Calculated properties

HISS predicts that an O vacancy with added 2 F near the interface of monoclinic HfO2(001) on amorphous SiO2 (1.5 Å into the monoclinic HfO2 from interface 1) (remark: one site in one model; a lower state of another sort isn't counted; not checked against measurements) has a passivation reaction energy (negative if exothermic) exchanging atoms with F2 molecules (Fermi level at mid-gap of monoclinic HfO2) of -9.29 eV and a passivation reaction energy (negative if exothermic) from 2 HF, releasing H2 (Fermi level at mid-gap of monoclinic HfO2) of -3.21 eV.
r2SCAN meta-GGA predicts that a Si DB (N_3 back-bonds) with added F, Si3N4 on polar GaN, near-interface (Si3N4/GaN interface #2 (N-polar, (000-1)), 5.1 Å on the amorphous Si3N4 side) (remark: one site in one model; the site was built around H, so may be tight; a lower structure may be missing; not checked against measurements) has a passivation reaction energy relative to F2 molecules, with the Fermi level at GaN midgap (negative if exothermic) of -5.83 eV and a passivation energy ΔE_pass with HF as precursor and 1/2 H2 as by-product (negative = exothermic), E_F at midgap of GaN of -3.01 eV.
r2SCAN meta-GGA predicts that a Si dangling bond (backed by two Si and one Ge) with added F near the interface of nitrided SiO2 on Si0.75Ge0.25(110) strained to Si (d_int = 0.7 Å (in Si0.75Ge0.25, from interface #1)) (remark: one site in one model; the site was built around H, so may be tight; a lower structure may be missing; not checked against measurements) has a passivation reaction energy relative to F2 molecules, with the Fermi level at Si0.75Ge0.25 midgap (negative if exothermic) of -4.88 eV and a passivation energy ΔE_pass with HF as precursor and 1/2 H2 as by-product (negative = exothermic), E_F at midgap of Si0.75Ge0.25 of -2.06 eV.
HSE06 hybrid DFT gives an O vacancy with added F near the interface of amorphous Al2O3 on β-Ga2O3(-201) (3.1 Å from interface 1 on the amorphous Al2O3 side) (remark: one site in one model; a lower structure may be missing; not checked against measurements) a passivation reaction energy (negative if exothermic) exchanging atoms with F2 molecules (Fermi level at mid-gap of β-Ga2O3) of -3.44 eV and a passivation reaction energy (negative if exothermic) from HF, releasing 1/2 H2 (Fermi level at mid-gap of β-Ga2O3) of -0.54 eV.
HISS predicts that a Si dangling bond (backed by three Si, a centre of the Pb family) with added F near the interface of HfO2/SiO2 bilayer on Si(110) (distance from interface 1 0.9 Å, within Si, upper (110) face adjoining SiO2) (remark: one site in one model; the site was built around H, so may be tight; a lower structure may be missing; not checked against measurements) has a passivation energy relative to F2 molecules (negative if exothermic) with the Fermi level at Si midgap of -4.38 eV and an energy change on passivation by HF, giving off 1/2 H2, with the Fermi level at the centre of the silicon band gap (negative if energy is released) of -1.34 eV.